According to HSE06 on r2SCAN geometries, an In atom (bonded to 6 O; 3.50 Å from the defect) at an O vacancy holding one H (charge -1; as H on metal; the missing O was bonded to 4 In; nearest metals In at 1.9 Å, In at 2.2 Å, In at 2.4 Å, In at 2.4 Å and In at 3.4 Å) in amorphous In2O3 (remark: such values missed their lab check, which had only other elements; a learned potential made the glass; it may ionize in a larger cell; metals trap two of the electrons, and in HSE06 such forms are almost never as stable as charge +1; includes a lasting rearrangement of the glass) has a ¹¹⁵In NQCC (C_Q) of -226 MHz.

At the LAK on r2SCAN geometries level, an In atom (bonded to 5 O at 2.06 to 2.30 Å) (the lower in coupling of 2 such) in amorphous In-Zn oxide (In:Zn = 5:1) (defect-free, quenched sample 5) (remark: such values missed their lab check, which had only other elements; a learned potential made the glass) shows a ¹¹⁵In NQCC (C_Q) of -229 MHz.

At the LAK on r2SCAN geometries level, an In atom (bonded to 5 O at 2.07 to 2.18 Å) in a-InGaZnO (In:Ga:Zn = 3:1:1) (sample 6, generated by quenching, no defect introduced) (remark: such values missed their lab check, which had only other elements; a learned potential made the glass) shows a ¹¹⁵In NQCC (C_Q) of 113 MHz.

According to LAK on r2SCAN geometries, an In atom (bonded to 5 O at 2.10 to 2.16 Å) in a-InGaZnO (In:Ga:Zn = 2:3:1) (sample 6, generated by quenching, no defect introduced) (remark: such values missed their lab check, which had only other elements; a learned potential made the glass) has a ¹¹⁵In NQCC (C_Q) of 116 MHz.

According to LAK on r2SCAN geometries, an In atom (bonded to 5 O at 2.10 to 2.19 Å) in indium zinc oxide (amorphous, 1 In per 3 Zn) (sample 6, generated by quenching, no defect introduced) (remark: such values missed their lab check, which had only other elements; a learned potential made the glass) has a ¹¹⁵In NQCC (C_Q) of 145 MHz.

At the LAK on r2SCAN geometries level, an In atom (bonded to 6 O; 3.78 Å from the defect) at an O vacancy with one H 2.6 Å away (charge -1; as H on metal; the missing O was bonded to 3 In; the metals nearest to the vacant site are In at 1.7 Å, In at 1.8 Å, In at 2.3 Å, In at 3.1 Å and Ga at 3.4 Å) in amorphous In-Ga-Zn oxide (In:Ga:Zn = 2:1:1) (remark: such values missed their lab check, which had only other elements; a learned potential made the glass; it may ionize in a larger cell; metals trap two of the electrons, and in HSE06 such forms are almost never as stable as charge +1) shows a ¹¹⁵In NQCC (C_Q) of 108 MHz.

According to DFT-r2SCAN, an In atom (bonded to 6 O; 3.30 Å from the defect) at interstitial H (charge -1; as H on metal; nearest metals Zn at 1.8 Å, In at 1.9 Å, In at 2.9 Å, In at 3.3 Å and In at 3.4 Å) in a-InGaZnO (In:Ga:Zn = 10:1:1) (remark: such values missed their lab check, which had only other elements; a learned potential made the glass; the structure isn't a minimum in HSE06; usually not the lowest form at this charge) has a ¹¹⁵In NQCC (C_Q) of 223 MHz and an electric field gradient asymmetry parameter of 0.03.

According to HSE06 on r2SCAN geometries, an In atom (bonded to 5 O; 3.57 Å from the defect) at interstitial H (charge -1; as a hydroxyl; nearest metals Ga at 2.4 Å, In at 2.6 Å, In at 2.7 Å, In at 2.8 Å and In at 2.9 Å) in amorphous In-Ga oxide (In:Ga = 3:1) (remark: such values missed their lab check, which had only other elements; a learned potential made the glass; metals trap two of the electrons, and in HSE06 such forms are almost never as stable as charge +1; includes a lasting rearrangement of the glass) has a ¹¹⁵In NQCC (C_Q) of 330 MHz.

According to LAK on r2SCAN geometries, an In atom (bonded to 6 O at 2.06 to 2.41 Å) in a-InGaZnO (In:Ga:Zn = 3:2:1) (sample 8, generated by quenching, no defect introduced) (remark: such values missed their lab check, which had only other elements; a learned potential made the glass) has a ¹¹⁵In NQCC (C_Q) of -248 MHz.

At the DFT-r2SCAN level, an In atom (with a share of the trapped electrons; neighbours O at 2.09, 2.19, 2.21 and 2.57 Å; nearest metal In at 2.74 Å; 1.56 Å from the defect) at an O vacancy with one H 3.9 Å away (charge -1; as H on metal; the missing O was bonded to 2 In and 1 Ga; the metals nearest to the vacant site are In at 1.6 Å, In at 2.0 Å, In at 2.9 Å, In at 3.5 Å and Ga at 3.5 Å) in underdense amorphous InGaZnO4 of density 5.24 g/cm³ (remark: such values missed their lab check, which had only other elements; a learned potential made the glass; metals trap two of the electrons, and in HSE06 such forms are almost never as stable as charge +1) shows a ¹¹⁵In NQCC (C_Q) of -348 MHz and an electric field gradient asymmetry parameter of 0.09.

According to HSE06 on r2SCAN geometries, an In atom (bonded to 5 O; to 6 O without the defect; 2.41 Å from the defect) at an O vacancy holding one H (charge -1; as H on metal; the missing O was bonded to 3 In and 1 Ga; nearest metals Ga at 1.5 Å, In at 2.4 Å, In at 2.4 Å, In at 2.5 Å and Ga at 3.6 Å) in indium gallium oxide (amorphous, 1 In per 1 Ga) (remark: such values missed their lab check, which had only other elements; a learned potential made the glass; it may ionize in a larger cell; metals trap two of the electrons, and in HSE06 such forms are almost never as stable as charge +1) has a ¹¹⁵In NQCC (C_Q) of 229 MHz.

At the DFT-r2SCAN level, an In atom (bonded to 5 O; to 6 O without the defect; 2.43 Å from the defect) at an O vacancy (charge +2; the missing O was bonded to 2 In and 2 Zn; nearest metals Zn at 2.1 Å, Zn at 2.3 Å, In at 2.4 Å, In at 2.4 Å and Zn at 2.8 Å) in indium zinc oxide (amorphous, 1 In per 2 Zn) (remark: such values missed their lab check, which had only other elements; a learned potential made the glass; includes a lasting rearrangement of the glass) shows a ¹¹⁵In NQCC (C_Q) of 184 MHz and an electric field gradient asymmetry parameter of 0.60.

At the LAK on r2SCAN geometries level, an In atom (bonded to 5 O; to 6 O without the defect; 2.65 Å from the defect) at an O vacancy (charge +2; the missing O was bonded to 2 In and 1 Ga; nearest metals Ga at 2.6 Å, In at 2.6 Å, In at 2.8 Å, In at 3.2 Å and In at 3.4 Å) in amorphous In-Ga oxide (In:Ga = 2:1) (remark: such values missed their lab check, which had only other elements; a learned potential made the glass; includes a lasting rearrangement of the glass) shows a ¹¹⁵In NQCC (C_Q) of 261 MHz.

According to HSE06 on r2SCAN geometries, an In atom (bonded to 5 O; 3.44 Å from the defect) at an O vacancy holding two H (charge +2; as one H on metal and a hydroxyl; the missing O was bonded to 4 Zn; nearest metals Zn at 1.9 Å, Zn at 1.9 Å, Zn at 2.0 Å, Zn at 2.0 Å and Ga at 3.6 Å) in a-InGaZnO (In:Ga:Zn = 5:1:6) (remark: such values missed their lab check, which had only other elements; a learned potential made the glass; the sign means little, as η is near 1) has a ¹¹⁵In NQCC (C_Q) of -139 MHz.

According to LAK on r2SCAN geometries, an In atom (bonded to 5 O; 2.98 Å from the defect) at an O vacancy (charge 0; the missing O was bonded to 4 Zn; nearest metals Zn at 1.6 Å, Zn at 1.7 Å, Zn at 1.8 Å, Zn at 2.5 Å and In at 3.0 Å) in amorphous In-Zn oxide (In:Zn = 1:5) (remark: such values missed their lab check, which had only other elements; a learned potential made the glass; it may ionize in a larger cell) has a ¹¹⁵In NQCC (C_Q) of -258 MHz.

According to r2SCAN with semicore states, an In atom (bonded to 5 O at 2.04 to 2.34 Å) in indium zinc oxide (amorphous, 1 In per 1 Zn) (sample 7, generated by quenching, no defect introduced) (remark: such values missed their lab check, which had only other elements; a learned potential made the glass) has a ¹¹⁵In NQCC (C_Q) of -378 MHz.